DFT results

Q: What does r²SCAN on HSE06 geometries give for Ca on Al's site next to Y on Al's site in α-Al2O3 in R-3c (charge 0, spin 1/2, about C1 symmetry, nucleus: O with 2 Al at 1.84 to 1.91 Å, 1 Y at 2.10 Å and 1 Ca at 2.23 Å, 2.26 Å from the atom with the most spin) (remark: the sign means little, as η is near 1)?
A: The ¹⁷O CQ is 4.58 MHz.